DFT results

transition-state theory with Eckart tunneling on ωB97M-V//ωB97X-D3(BJ) gives Sn(CH3)3Cl + Al(CH3)3 → Sn(CH3)4 + Al(CH3)2Cl (gas-phase ligand exchange) (remark: not checked against measurements) a log10 of the reaction probability per collision (100 °C, high-pressure limit) of -8.3, a log10 of the reaction probability per collision (200 °C, high-pressure limit) of -7.8, a log10 of the reaction probability per collision (300 °C, high-pressure limit) of -7.5 and a log10 of the reaction probability per collision (400 °C, high-pressure limit) of -7.2.